Calculated properties

Crystal & Functional & Remark & Adsorption energy relative to the free atom (negative = bound) [eV] \\
\hline
single Cu adatom on the Cu_0.75Ir_0.25 surface alloy on Cu(100) (alloyed in the top layer only) & RPBE & the same calculation in r2SCAN+rVV10 missed its lab check on metal adatoms; the adatom is partly embedded, or the surface buckles under it; the added element's arrangement is assumed & -2.960 \\
isolated Ir adatom on Ru(10-10) & PBEsol & the same calculation in r2SCAN+rVV10 missed its lab check on metal adatoms & -7.602 \\